Computed values

| formula | case | method | remark | result |
|---|---|---|---|---|
| V_O + 2 H near the a-HfO$_2$/a-InGa$_3$Zn$_2$O$_8$ interface | in the amorphous InGa$_3$Zn$_2$O$_8$, 6.3 Å away from interface 1 | DFT (r2SCAN) | one site in one model; the glass itself may hold the carrier; the passivant doesn't stay bonded at the defect; a nearby site is lower; a lower state of another sort isn't counted; the defect moves or rebonds away from this site; includes a wider rearrangement of the stack; the same calculation in HSE06 missed its lab check | E$_t$ − E$_v$ (+4/+2), a-InGa$_3$Zn$_2$O$_8$ 1.44 eV |
| an O vacancy with added N near the interface of amorphous Al2O3 on amorphous InGa3Zn2O8 | 2.6 Å into the amorphous InGa3Zn2O8 from interface 1 | HISS | one site in one model; a metastable level in HSE06; the glass itself may hold the carrier; the same calculation in HSE06 missed its lab check | E$_t$ − E$_v$ (+1/0), a-InGa$_3$Zn$_2$O$_8$ 3.25 eV |